methyl-terminated amorphous SiO2 with residual OH (2.8 Si-CH3 and 1.4 OH per nm²), a model of SiOCH, reaction OH* + HexSH → C6H13S* + H2O (HexSH = hexanethiol), 1.45 nm² cell, gas at 10 Pa; transition-state theory on ωB97M-V//r2SCAN+rVV10 (remark: r2SCAN+rVV10 missed its lab check on sticking probabilities; one patch of a glass that a learned potential made; the slab may have a lower form); log10 of the site-normalised net rate (s⁻¹) at 150 °C, parallel reactions not considered -13.4; log10 of the site-normalised net rate (s⁻¹) at 250 °C, parallel reactions not considered -11.2; log10 of the site-normalised net rate (s⁻¹) at 350 °C, parallel reactions not considered -9.7; log10 of the site-normalised net rate (s⁻¹) at 450 °C, parallel reactions not considered -8.5
V_O near the Si2N2O/Si(001) interface, 2.8 Å into the amorphous Si2N2O from interface 2, at a site bonded to 2 Si; HISS (remark: one site in one model; a metastable level in HSE06; the same calculation in HSE06 missed its lab check); (+2/+1) charge transition level above the Si VBM 0.73 eV; (+1/0) charge transition level above the Si VBM 0.23 eV
acetic acid adsorbed on Ir(111), with a quarter layer of O in fcc hollows (2×2), coverage 0.98 per nm², intact; r2SCAN+rVV10 (remark: at best metastable, as a reacted form is lower in r2SCAN+rVV10); shortest bond from adsorbate O to surface Ir 2.12 Å; shortest H···O hydrogen-bond distance in O-H···O, adsorbate as donor 1.58 Å; maximum change in C–O bond length upon adsorption -0.057 Å; maximum change in O–H bond length upon adsorption 0.037 Å; largest change in C–C bond distance upon adsorption -0.005 Å
4H-SiC, interstitial N atom (N_i), 4H polytype, charge +2, spin 1/2, about Cs symmetry, nucleus: Si with 4 C at 1.84 to 1.90 Å, 2.65 Å from the atom with the most spin; r2SCAN on HSE06 geometries (remark: the isotropic part lacks core polarization); ²⁹Si Fermi contact term -52.3 MHz; silicon-29 dipolar hyperfine coupling constant (A∥ − A_iso)/2 -13.7 MHz
[Fe(C2H4NO2)(H2O)4]⁺ in aqueous solution, octahedral, quintet, ligand bound by 1 amine N and 1 carboxyl O; ligand, in any protonation state: glycinate; ωB97M-V/SMD//B3LYP-D4 with 12 explicit outer waters; intrinsic atomic orbital charge summed over the explicit outer waters 0.23 e
alpha-Al2O3 [R-3c], interstitial Cu, in its lowest form at each charge; DD-r2SCAN (remark: the supercell may bias an open shell's anisotropy; not checked against measurements); minimum principal component of the elastic dipole tensor, charge state +2, Fermi level at the valence band maximum (positive for expansion) 6.7 eV; P2 (principal elastic dipole components ordered P1 ≤ P2 ≤ P3, positive = expansive), q = +2, EF = E_VBM 10.4 eV; largest principal value of the elastic dipole tensor in charge state +2 with the Fermi level at the VBM (positive for lattice expansion) 40.5 eV
N1 Ta1 [P-6m2], WC-type structure, under a constant hydrostatic pressure of 8 GPa, in shear on (0001) along [1-100], other stresses relaxed, stress and strain counted from the hydrostatic state; RPBE (remark: not checked against measurements); theoretical shear strength at the first true-stress peak 27.6 GPa; engineering shear strain γ at the ideal shear strength 15.6 %
Hf1 O2 [Pca21], Y-on-Hf substitution (Y_Hf); r2SCAN with HSE06 band edges + a polaron self-interaction correction (remark: a charge may not be stable; such peaks were too low in GaN; this method missed its lab check on levels); luminescence band maximum for radiative capture of an electron by the defect with charge 0 4.17 eV